Within PBEsol, ScP2 in P6/mmm is found to have a density of states within about 0.2 eV of the Fermi level of 0.479 states/eV per atom, a mean Fermi velocity of 8.124 10⁵ m/s, an elastic constant C11 of 134.5 GPa, an elastic constant C12 of 135.3 GPa, an elastic constant C13 of 50.67 GPa and an elastic constant C33 of 163.2 GPa.
Within PBE, TaN in P-62m, no. 189 (at 9 GPa) is found to have a density of states within about 0.2 eV of the Fermi level of 0.088 states/eV per atom.
CoAl5 in P2/m, no. 10 was studied in PBEsol, where its density of states within about 0.2 eV of the Fermi level equals 0.358 states/eV per atom, its shear modulus (Hill average) equals 61.70 GPa, its Young's modulus (Hill average) equals 156.3 GPa, its Drude plasma energy (mean over directions) equals 5.186 eV, its resistivity times mean free path, ρλ (mean over directions) equals 13.43 10⁻¹⁶ Ω m² and its Poisson's ratio (Hill average) equals 0.267.
AgSn3 in P-3m1, no. 164 was studied in PBE+D3(BJ), where its density of states within about 0.2 eV of the Fermi level equals 0.498 states/eV per atom and its mean Fermi velocity equals 9.175 10⁵ m/s.
VTiSi4 in F222, no. 22 was studied in optB88-vdW, where its density of states within about 0.2 eV of the Fermi level equals 0.345 states/eV per atom.
HfMoN2 in P-6m2, no. 187 was studied in PBE+SOC, where its density of states within about 0.2 eV of the Fermi level equals 0.615 states/eV per atom and its mean Fermi velocity equals 2.716 10⁵ m/s.
CsCl-type TiRu (+1% biaxial strain in the (110) plane) was studied in PBE, where its density of states within about 0.2 eV of the Fermi level equals 0.258 states/eV per atom, its mean Fermi velocity equals 6.974 10⁵ m/s, its energy relative to the unstrained cell equals 3.259 meV/atom and its mean in-plane stress, positive in tension equals 3.529 GPa.
Ga3N2As in P3m1, no. 156 was studied in PBEsol, where its density of states within about 0.2 eV of the Fermi level equals 0.138 states/eV per atom, its Drude plasma energy (mean over directions) equals 2.815 eV, its Drude plasma energy (in the basal plane) equals 3.168 eV, its Drude plasma energy (along c) equals 1.926 eV, its resistivity times mean free path, ρλ (mean over directions) equals 40.67 10⁻¹⁶ Ω m² and its resistivity times mean free path, ρλ (in the basal plane) equals 33.38 10⁻¹⁶ Ω m².